Calculated properties

ThTeF2 (Pmmn), gap: HSE06, wavelength: 589, thickness: 500 by PBE with spin-orbit coupling, by independent particles and with the shift to HSE06's gap, at long wavelengths => static refractive index (independent-particle approximation with spin-orbit coupling) 2.72, independent-particle birefringence in the long-wavelength limit including SOC 0.358
HgU2O7 (C2/m), gap: HSE06, wavelength: 589, thickness: 500 by PBE with spin-orbit coupling, by independent particles and with the shift to HSE06's gap, at long wavelengths => static refractive index (independent-particle approximation with spin-orbit coupling) 2.67, independent-particle birefringence in the long-wavelength limit including SOC 0.136